{"formula": "SnCdSe2", "sg": "Pmmn", "xc": "HSE", "remark": "doubtful: it includes the strain energy of another functional's geometry", "formation energy [eV/atom]": -0.46}
{"formula": "HgSbOSe", "sg": "C2", "xc": "TM", "formation energy [eV/atom]": -0.65}
{"formula": "Ag2SCl6", "sg": "C2/m", "xc": "HSE", "formation energy [eV/atom]": -0.24}
{"formula": "Ca2Au", "sg": "I4/mmm", "xc": "r²SCAN", "formation energy [eV/atom]": -0.59}
{"formula": "Ti2TaSn", "sg": "Cmcm", "xc": "rev-vdW-DF2", "formation energy [eV/atom]": -0.20}
{"formula": "LaCoAl", "sg": "C2/m", "xc": "AM05", "remark": "doubtful: it includes the strain energy of another functional's geometry", "formation energy [eV/atom]": -0.38}
{"formula": "NiGa2Se4", "sg": "P-42m", "xc": "WC", "formation energy [eV/atom]": -0.35}
{"formula": "Hf3N4", "sg": "Fd-3m", "xc": "GGA-PBEsol", "formation energy [eV/atom]": -1.69}
{"formula": "Cu2YGaS4", "sg": "I-4", "xc": "SCAN", "remark": "doubtful: it includes the strain energy of another functional's geometry", "formation energy [eV/atom]": -1.05}
{"formula": "RuPdSi2", "sg": "Pmc21", "xc": "r²SCAN", "formation energy [eV/atom]": -0.62}
{"formula": "KInCl2", "sg": "R-3m", "xc": "PBEsol+D3(BJ)", "remark": "doubtful: it relaxed to a cell whose proportions differ from the given one's by over 8%", "formation energy [eV/atom]": -1.35}
{"formula": "Gd2MnFe2", "sg": "Immm", "xc": "GGA-PBEsol", "formation energy [eV/atom]": 0.03}